Computed values

Interstitial Ag in alpha-quartz SiO2 (space group P3221) (net spin 1 μB at charge 0 and 0 μB at charge -1, in a metastable form at charge -1) was studied in DD-r²SCAN (remark: one charge is never the lowest (negative U); such values missed their lab check), where its vertical emission energy if radiative (electron capture at charge 0) equals 1.25 eV, its vertical photoionization energy (electron release from charge -1) equals 4.23 eV, its vertical emission energy if radiative (hole capture at charge -1) equals 6.35 eV and its vertical photoionization energy (hole release from charge 0) equals 9.33 eV.